Q: What does r2SCAN+rVV10 with HSE06 band edges give for Pd(111) on In2O3(01−12) (corundum structure)?
A: The electron Schottky barrier is 0.34 eV.

Task: estimate the r2SCAN+rVV10 with HSE06 band edges result for PdSe<sub>2</sub> monolayer on a TaSe<sub>2</sub> electrode (remark: this method failed a lab check: a barrier's change between two contacts, against spectra).
Answer: electron Schottky barrier 1.674 eV and hole Schottky barrier 0.571 eV

Q: What does r2SCAN+rVV10 with HSE06 band edges give for the Fm-3m Ni(100)/P4/nmm PrSF(001) interface (remark: this method failed a lab check: a barrier's change between two metals on one substrate; 4f levels left out)?
A: The electron Schottky barrier is -0.04 eV and the hole Schottky barrier is 2.11 eV.

Q: What does r2SCAN with HSE06 band edges give for AlGaN<sub>2</sub>(0001) with a MoIr overlayer (remark: this method failed its lab check)?
A: The electron Schottky barrier is 2.58 eV and the hole Schottky barrier is 1.61 eV.

Q: What does r2SCAN with HSE06 band edges give for ReB2 on F-terminated diamond(110) (remark: this method failed its lab check)?
A: The electron Schottky barrier is 0.79 eV and the hole Schottky barrier is 4.51 eV.

Q: What does r2SCAN+rVV10 with HSE06 band edges give for the Im-3m Cr(100)/I-42m Cu<sub>2</sub>HgSiTe<sub>4</sub>(001) interface (remark: this method failed a lab check: a barrier's change between two metals on one substrate)?
A: The electron Schottky barrier is 0.60 eV and the hole Schottky barrier is 0.09 eV.

Task: estimate the r2SCAN with HSE06 band edges result for CdS(0001) with a MoB overlayer (remark: this method failed its lab check).
Answer: electron Schottky barrier 0.11 eV and hole Schottky barrier 2.06 eV

Q: What does r2SCAN with HSE06 band edges give for GaN(000-1) with an YIn<sub>3</sub> overlayer (remark: this method failed its lab check)?
A: The electron Schottky barrier is 0.44 eV and the hole Schottky barrier is 2.71 eV.